Within r2SCAN, Ba2NbO4 (space group I4/mmm) is found to have a lattice parameter a of 4.100 Å, a lattice parameter c of 13.40 Å, a density ρ of 6.363 g cm⁻³ and an average nearest-neighbor distance of 2.232 Å. Within PBEsol, Ga2Al3As5 (space group Cm) (at 1 GPa) is found to have a lattice parameter a of 13.23 Å, a lattice parameter b of 3.993 Å, a lattice parameter c of 9.774 Å, a density ρ of 4.397 g cm⁻³, an average nearest-neighbor distance of 2.442 Å and a shortest bond length from As to its first coordination sphere of 2.440 Å. InZnAgTi (space group Cmm2, orthorhombic) was studied in PBEsol, where its lattice parameter a equals 4.198 Å, its lattice parameter b equals 4.211 Å, its lattice parameter c equals 7.638 Å, its density ρ equals 8.262 g cm⁻³, its average nearest-neighbor distance equals 2.772 Å and its mean bond length at the Ti site for 12-fold coordination equals 2.889 Å. ZnPS$_{3}$ (space group R$\bar{3}$, rhombohedral) was studied in HSE06+D3, where its lattice parameter a equals 5.942 Å, its lattice parameter c equals 19.69 Å, its density ρ equals 3.187 g cm⁻³, its average nearest-neighbor distance equals 2.124 Å and its nearest-neighbor distance averaged over S atoms equals 2.017 Å. As measured, ZnPS3 (monoclinic, C2/m) has a density of 3.24 g/cm³ (calculated from lattice parameters, X-ray). TaNbMoRh (space group P4mm) was studied in r2SCAN, where its lattice parameter a equals 3.216 Å, its lattice parameter c equals 6.304 Å, its density ρ equals 12.04 g cm⁻³ and its average nearest-neighbor distance equals 2.752 Å. Within r2SCAN, AlGaCu$_{2}$O$_{4}$ (space group P$\bar{6}$m2, hexagonal) is found to have a lattice parameter a of 2.905 Å, a lattice parameter c of 22.75 Å, a density ρ of 5.748 g cm⁻³ and an average nearest-neighbor distance of 1.878 Å. Within r2SCAN, indium monoarsenide (space group Cmc2$_{1}$, orthorhombic) is found to have a lattice parameter a of 4.314 Å, a lattice parameter b of 7.461 Å, a lattice parameter c of 7.083 Å, a density ρ of 5.528 g cm⁻³, an average nearest-neighbor distance of 2.643 Å and a mean bond length at the As site for 4-fold coordination of 2.645 Å. Measurements on InAs (sphalerite, F-43m) find a density of 5.66 g/cm³. Within r2SCAN, LiTiRhPb (space group F-43m) (at 10 GPa) is found to have a lattice parameter a of 6.215 Å, a density ρ of 10.09 g cm⁻³, an average nearest-neighbor distance of 2.691 Å, a shortest bond length from Li to its first coordination sphere of 2.691 Å, a longest center-to-vertex distance in the Li coordination polyhedron of 2.691 Å and a dilatation ΔV/V of -6.502 %.